Computed values

1. vanadium contact on CdZnTe2(110): r2SCAN with HSE06 band edges (remark: this method failed a lab check: a barrier's change between two contacts on one III–V crystal; this method failed a lab check: a barrier's change between two nitrides or other such compounds on Si or Ge) electron barrier 0.27 eV, hole barrier 1.20 eV
2. Pm-3m TmAu(100) on P-1 In4Sn3O12(001): r2SCAN+rVV10 with HSE06 band edges (remark: this method failed a lab check: a barrier's change between two metals on one substrate; 4f levels left out) electron barrier -0.81 eV, hole barrier 3.59 eV
3. copper(001) on top of SnO2-terminated barium stannate (001): r2SCAN+rVV10 with HSE06 band edges electron barrier -0.05 eV
4. a-B0.8Y0.2O1.5 in contact with 4H-SiC: r2SCAN with hybrid band edges (remark: a learned potential made the glass; this method failed a lab check: barrier for electrons) electron barrier 2.699 eV